compound & case & functional & intrinsic atomic orbital charge on Co [e] & intrinsic atomic orbital charge on the acetylacetonate ligand [e] & mean intrinsic atomic orbital charge per water ligand [e] & intrinsic atomic orbital charge on the most positive H [e] \\
\hline
[Co(C5H7O2)(H2O)4]²⁺ dissolved in water & octahedral, singlet, ligand bound by 2 carbonyl O; ligand, in any protonation state: acetylacetonate & ωB97M-V/SMD//B3LYP-D4 with no outer waters & 1.48 & -0.30 & 0.21 & 0.452 \\